According to DFT-r2SCAN, the substitutional Zn-Cl pair (both on Cu sites) in Cu in Fm-3m (2.87 Å pair in a 108-site cell, parent sites 2.53 Å apart, 4 host atoms common to both first shells) has a shortest chlorine-copper distance of 2.40 Å and a distance of the chlorine atom from its nominal lattice position of 0.25 Å.